Computed values

crystal  symmetry  system  theory  remark  net moment [μB/atom]
(110)-oriented orthorhombic IrNi2Cu surface  Pmmm  4.2 Å thick film  GGA-PBE  doubtful  0.5
L10 PdNi  -  -  RPBE  -  0.6